[r2SCAN+rVV10] TlCu(SO4)(OH) [P21/m]: maximum phonon frequency = 3670 cm^-1, highest longitudinal-optic mode frequency at the Brillouin zone centre = 3666 cm^-1, ⟨ωph⟩ = 555 cm^-1, Debye temperature from the mean phonon frequency = 1065 K, width of the widest forbidden frequency range between phonon bands = 2454 cm^-1, phonon zero-point energy EZP = 103.3 meV per atom
[r²SCAN] Ti2O(PO4)2 [C2/m]: maximum phonon frequency = 1254 cm^-1, highest longitudinal-optic mode frequency at the Brillouin zone centre = 1254 cm^-1, ⟨ωph⟩ = 500 cm^-1, Debye temperature from the mean phonon frequency = 959 K, width of the widest forbidden frequency range between phonon bands = 208 cm^-1, phonon zero-point energy EZP = 93.0 meV per atom
[r²SCAN] Ba2AuN2 [C2/c]: maximum phonon frequency = 1338 cm^-1, ⟨ωph⟩ = 224 cm^-1, Debye temperature from the mean phonon frequency = 429 K, width of the widest forbidden frequency range between phonon bands = 761 cm^-1, phonon zero-point energy EZP = 41.6 meV per atom, isochoric specific heat capacity (298 K) = 0.220 J g⁻¹ K⁻¹
[r2SCAN+U] NiPdO3 [R-3]: maximum phonon frequency = 643 cm^-1, highest longitudinal-optic mode frequency at the Brillouin zone centre = 634 cm^-1, ⟨ωph⟩ = 388 cm^-1, Debye temperature from the mean phonon frequency = 744 K, width of the widest forbidden frequency range between phonon bands = 82 cm^-1, phonon zero-point energy EZP = 72.2 meV per atom
[r²SCAN] pyrochlore gadolinium hafnate: maximum phonon frequency = 794 cm^-1, ⟨ωph⟩ = 315 cm^-1, Debye temperature from the mean phonon frequency = 604 K, width of the widest forbidden frequency range between phonon bands = 79 cm^-1, phonon zero-point energy EZP = 58.6 meV per atom, isochoric specific heat capacity (298 K) = 0.280 J g⁻¹ K⁻¹
[r²SCAN] BeCN2 [I-42d]: maximum phonon frequency = 2295 cm^-1, highest longitudinal-optic mode frequency at the Brillouin zone centre = 2295 cm^-1, ⟨ωph⟩ = 696 cm^-1, Debye temperature from the mean phonon frequency = 1336 K, width of the widest forbidden frequency range between phonon bands = 732 cm^-1, phonon zero-point energy EZP = 129.5 meV per atom
[r²SCAN] Ba2Sn [Pnma] (remark: may be too low, without LO-TO splitting): maximum phonon frequency = 121 cm^-1
[r²SCAN] copper(II) pyroarsenate [C2/c]: maximum phonon frequency = 963 cm^-1, highest longitudinal-optic mode frequency at the Brillouin zone centre = 963 cm^-1, ⟨ωph⟩ = 387 cm^-1, Debye temperature from the mean phonon frequency = 742 K, width of the widest forbidden frequency range between phonon bands = 201 cm^-1, phonon zero-point energy EZP = 71.9 meV per atom